DFT results

tetragonal ThNCl [No. 129], (101)-oriented surface, 10.5 Å thick; DFT-HSE06; average nearest-neighbor distance ⟨dNN⟩ 2.525 Å; slab thickness between the outermost nuclei 11.94 Å; minimum nearest-neighbour distance 2.219 Å
orthorhombic Al2AuZr [No. 63], (100)-oriented surface, 10.2 Å thick; DFT-PBEsol; γ_surf 1.77 J/m2
tetragonal IrCs2ClBr5 [No. 107], (100)-oriented surface, 7.4 Å thick; DFT-HSE06; ionization potential (IP) 6.86 eV
rhombohedral ordered Mg0.5Hg0.5I [No. 166], (11-20)-oriented surface, 10.2 Å thick; DFT (LDA) (remark: doubtful: it includes the strain energy of another functional's geometry); γ_surf 0.15 J/m2